* SrYScTe4 (space group P2/m), +1.6% biaxial strain in the (001) plane: QSGW calculated VBM–CBM gap 1.75 eV
* Rb4Pd2Se3S (space group Cm): GGA-PBEsol polycrystalline shear modulus in the Voigt-Reuss-Hill approximation 14.75 GPa, Young's modulus E in the Hill approximation 38.18 GPa, highest zone-center phonon frequency of the computed cell 295.4 cm-1, formation energy referenced to the Immm phases of Rb₂PdS₂ and Rb₂PdSe₂ 3.674 meV atom⁻¹, νH 0.294, longitudinal acoustic velocity (polycrystalline average) 3.209 km s⁻¹
* MgTi₄AlC₂ (space group P-6m2): MACE-MPA-0 (machine-learned potential) volume per atom 14.4 Å^3/atom
* Li₃MoO₃F₃ (space group R3): r2SCAN+SOC calculated lowest direct bandgap 4.580 eV
* MgLuYAl (space group F-43m), using the MgLaYAl cell parameters: MS1 DOS near EF (about ±0.2 eV) 0.580 states/eV per atom, avg. Fermi velocity vF 4.401 10⁵ m/s
* Rb2SeI6 (space group Fm-3m): LDA polycrystalline shear modulus in the Voigt-Reuss-Hill approximation 7.41 GPa, Young's modulus E in the Hill approximation 20.29 GPa, elastic tensor component C11 29.96 GPa, elastic tensor component C12 23.66 GPa, elastic tensor component C44 12.99 GPa
* ZrTiGeSi₃ (space group C2): r²SCAN calculated VBM–CBM gap 0.00 eV
* ZrCoPtZn (space group F-43m): r²SCAN calculated VBM–CBM gap 0.00 eV
* Mn3HgTe4 (space group P1), -1.5% uniaxial strain along [010]: HSE largest atomic spin magnetic moment 4.479 μB
* TiAuGa2 (space group P4/mmm): HSE E_f -0.43 eV per atom
* Rb₂Cs₂Zn₄As₃P (space group Cm): HSE highest zone-center phonon frequency of the computed cell 302.4 cm-1, formation energy referenced to the P-3m1 phases of RbCsZn₂P₂ and RbCsZn₂As₂ 2.681 meV atom⁻¹
* MgCdZn₂S₄ (space group R3m), -2.4% axial strain in the [11-20] direction: r²SCAN calculated VBM–CBM gap 2.10 eV
* In₂Al₅As₄Bi₃ (space group R3m), +1.6% axial strain in the [1-100] direction: MACE-MPA-0 (machine-learned potential) elastic strain energy 0.993 meV atom⁻¹, σ_uniaxial (tensile > 0) 0.700 GPa
* MnFeAgAl3 (space group I4/mmm): AM05 (remark: doubtful: it includes the strain energy of another functional's geometry) E_f -0.23 eV per atom
* C₄BiSbO₆ (space group Cm): LDA (remark: doubtful: it includes the strain energy of another functional's geometry) E_f -1.00 eV per atom
* CuAu3Sn4Sb4 (space group P-43m): SevenNet-0 (machine-learned potential) highest zone-center phonon frequency of the computed cell 102.0 cm-1, formation energy referenced to the F-43m phases of AuSnSb and CuSnSb 1.369 meV atom⁻¹
* CsNaHgSe2 (space group I-4m2): vdW-DF-C09 mh* (harmonic average over directions) 0.257 m_0, polycrystalline shear modulus in the Voigt-Reuss-Hill approximation 13.77 GPa, Young's modulus E in the Hill approximation 34.54 GPa, elastic tensor component C11 49.52 GPa, elastic tensor component C12 15.55 GPa
* BaMg2Ag2 (space group I4/mmm): PET-MAD-S 1.6 (machine-learned potential) elastic tensor component C44 19.94 GPa, νH 0.332, longitudinal acoustic velocity (polycrystalline average) 3.483 km s⁻¹, polycrystalline transverse sound velocity 1.747 km s⁻¹, Debye temperature from elastic constants 195.8 K
* monoclinic NiWO₄, +1.5% biaxial strain in (010), no Poisson relaxation: B1WC (remark: not the ground state) calculated VBM–CBM gap 3.02 eV [experiment: unstrained NiWO4 (wolframite, P2/c): band gap 2.97 eV]
* HfZrInAl (space group P4mm): HSEsol calculated VBM–CBM gap 0.00 eV
* SrPb₂Bi (space group P4/mmm), (110) in-plane biaxial strain of -0.8%: vdW-DF-C09 volume per atom 30.6 Å^3/atom
* SrThBr₆ (space group R-3), (0001) in-plane biaxial strain of -1%: r²SCAN lattice parameter a 7.136 angstrom, c 20.47 angstrom, crystallographic density Dx 4.411 g/cm^3, mean NN distance 2.874 angstrom, shortest Th nearest-neighbour distance 2.848 angstrom, largest Th–ligand distance in the first coordination shell 2.848 angstrom
* TiRhCu (space group C2/c): SG4 E_f -0.46 eV per atom
* BeMg₄Se₅ (space group I-4): optB88-vdW calculated VBM–CBM gap 2.78 eV
* CoAg5 (space group P4/mmm): vdW-DF-C09 DOS near EF (about ±0.2 eV) 0.768 states/eV per atom, spin polarization near EF -61.92 %, largest atomic spin magnetic moment 1.747 μB
* HfSn₂O₆ (space group P-31m), -1.2% axial strain in the [0001] direction: HSE (remark: without LO-TO splitting) highest-frequency Γ mode without LO–TO splitting 737 cm-1
* Ni₄Zn₃Al (space group I4/mmm), at p = 7.5 GPa: r²SCAN (remark: without LO-TO splitting) highest-frequency Γ mode without LO–TO splitting 360 cm-1
* HfTeH₂ (space group R3m): r²SCAN me* 0.29 m_0
* Cs₃TlCl₄ (space group I4/mmm): r2SCAN+D3(BJ)-ATM E_f -2.01 eV per atom
* YNbO₄ (space group P2/c): r²SCAN calculated VBM–CBM gap 3.88 eV [experiment: YNbO4 (C2/c): band gap 4.1 eV]
* Be₂Zn₃S₄Se (space group I-4m2): HSE lowest ω_opt(Γ) (< 0 if imaginary) 73.51 cm-1
* Hf₃MoCN₃ (space group Amm2): MACE-MPA-0 (machine-learned potential) (remark: without LO-TO splitting) highest-frequency Γ mode without LO–TO splitting 554 cm-1